Computed values

TiV3 [P4/nmm]
functional: PET-MAD-S 1.6 (machine-learned potential)
remark: without LO-TO splitting
top zone-centre optical mode: 234 1/cm

Be2CdZn2S5 (beryllium cadmium zinc sulfide) [#160]
functional: HSE06 hybrid DFT
m_e*: 0.26 m_e

CsAlSi (cesium aluminum silicide) [#194]
functional: PET-OMat-S+D3(BJ) (machine-learned potential)
remark: without LO-TO splitting
top zone-centre optical mode: 429 1/cm

CaAl2La intermetallic [#225]
functional: DFT-LDA
incompressibility: 51 GPa

Rb2ZnSnTe4 (rubidium zinc tin telluride) [#121]
functional: PBE0
incompressibility: 16 GPa

BeGaB [F-43m]
functional: DFT (PBEsol)
ΔH_f: 0.1 eV per atom

AuCu3O2 (gold copper oxide) [#3]
functional: r2SCAN meta-GGA
calculated E_gap: 0.6 eV

BeCdPb2P4 (beryllium cadmium lead phosphide) [#82]
functional: HSE06 hybrid DFT
calculated E_gap: 0.5 eV